Computed values

r2SCAN gives bismuth substituted into the Σ9 (221)[1-10] symmetric tilt grain boundary of fcc aluminum (1 Bi per 0.48 nm² of GB, tension ⊥ GB, 0 K, fixed lateral cell, 80-site bicrystal, min. lateral size 5.6 Å, GB–GB distance 14 Å, ε = 0 at the clean bicrystal's length) a d(Al–Al) of the most-stretched pair at ε = 0% of 2.82 Å and a radius of the largest cavity at a strain of 0%, from its centre to the nearest nucleus of 2.2 Å. r2SCAN gives Al2Cu (I4/mcm, no. 140) (C16 structure, uniaxial tension along [110], all other stress components relaxed) a spacing of the Al-Al neighbours stretched most by the load at 0% strain in tension of 2.850 Å, a spacing of the Al-Al neighbours stretched most by the load at 1% strain in tension of 2.862 Å and a spacing of the Al-Al neighbours stretched most by the load at 2.5% strain in tension of 2.881 Å.